Simulation summary

* hydroxylated monoclinic HfO2(-111), with 2.3 terminal OH and 2.3 bridging OH per nm², surface Hf atom (bonded to 6 O, and to O of the adsorbate; 1.8 Å below the adsorbate-free surface's top heavy atom; one of 2 alike) beside reacted MeSO3H (split into CH3O3S (on Hf) and H (on O)), coverage 0.76 per nm²: PBEsol ΔSCF on r2SCAN+rVV10 geometries (remark: its lab check passed, but had no case like this; its calibration, in a metal, may not carry over; other products may be lower; less sure for a transition metal in a compound) Hf 4f7/2 core-electron binding energy (CEBE) from the adsorbate-free substrate's vacuum level on a scale anchored to one measured line 21.10 eV